First-principles data

Formula & System & Functional & Mean r(Fe–N) [Å] & Shortest intermolecular H···H distance [Å] & Shortest non-bonded C...H distance between molecules [Å] & Shortest intermolecular C···C distance [Å] \\
\hline
solid Fe(tBu-dad)2 & molecular solid crystallizing in Pnma with 4 formula units in the primitive cell & rev-vdW-DF2 & 1.877 & 2.22 & 2.83 & 3.73 \\